Calculated properties

Within PBE0-D3(BJ), the gas-phase reaction SeCl(NEt2) → SeCl + NEt2 (remark: not checked against measurements) is found to have a bond dissociation enthalpy at 298 K of 222.3 kJ/mol and a reaction entropy at 298 K and 1 bar of 172 J/(mol K).